LDA predicts that PdPt<sub>3</sub>Si<sub>4</sub> (Pm) (remark: doubtful: it includes the strain energy of another functional's geometry) has a mixing energy relative to PtSi and PdSi in the Pnma structure of -6.925 meV/atom.
AM05 gives Pd<sub>3</sub>PtSi<sub>4</sub> (Pm) (remark: doubtful: it includes the strain energy of another functional's geometry) a mixing energy relative to PtSi and PdSi in the Pnma structure of -5.300 meV/atom.